Simulation summary

Task: estimate the PBEsol ΔSCF on r2SCAN geometries result for Li at the Zn position complexed with Al at the Ga position in IGZO (space group P2/m) (Ga and Zn ordered in rows, charge -1, atom: O with 1 Ga at 1.85 Å, 1 Zn at 1.95 Å, 1 Al at 1.98 Å and 1 Li at 1.99 Å, 2.0 Å from the defect) (remark: such values missed their lab check).
Answer: core-level O 1s binding-energy shift (relative to the same site in the perfect crystal) -0.62 eV and core-level O 1s binding-energy shift (relative to the mean over O's sites in the perfect crystal) -0.52 eV